First-principles data

Within r²SCAN+U, tetragonal Be₂Fe(PO₄)₂ in P4̄, #81 (remark: the magnetic order is undecided) is found to have a site magnetic moment (max.) of 3.46 μ_B, a spontaneous magnetization of 0.32 T and an energy of the lowest non-ferromagnetic order relative to the ferromagnetic state of 0.0 meV per magnetic atom.
Within r2SCAN meta-GGA, orthorhombic U₃Co₂Ga₃ in Cmcm, #63 is found to have a site magnetic moment (max.) of 2.47 μ_B, a spontaneous magnetization of 0.48 T and an abs(P(E_F)) of 30 %.
hexagonal V₃S₄ (trivanadium tetrasulfide) in P6₃/m, #176 (spin-unpolarized) was studied in r2SCAN meta-GGA, where its E_form equals -1.2 eV/atom.
Within r2SCAN meta-GGA, tetragonal EuY₂S₄ in I4̄2d, #122 is found to have a mass density of 5.04 g/cm³, a ΔE vs. competing phases of 56 meV atom⁻¹ and an atomisation energy per atom of 5.57 eV/atom. Experimentally, EuY2S4 (Th3P4 type, I-43d) has a density of 5 g/cm³ (pycnometer).